Task: estimate the DFT-r2SCAN result for the $\mathrm{Ge_{Si}}$-$\mathrm{S_{O}}$ complex in α-quartz SiO$_2$ (charge 0, atom: S with 1 Si at 2.08 Å and 1 Ge at 2.14 Å, part of the defect).
Answer: S Bader charge q (ground state) -1.07 e

Q: What does r2SCAN on r2SCAN+rVV10 geometries give for an S atom (in F3S; bonded to 3 F, and to Ru of the surface) of reacted SF6 (split into F3S (on Ru) and 3 × F (on Ru)) on uncovered (0001) face of ruthenium (surface concentration Γ = 0.99 nm⁻²) (remark: other products may be lower)?
A: The ground-state QTAIM charge of S is 2.01 e, the final-state Bader charge of S, including the core-hole charge is 1.32 e and the increase in the adsorbate's Bader electron population with the core hole (an overestimate of the charge transfer) is 1.10.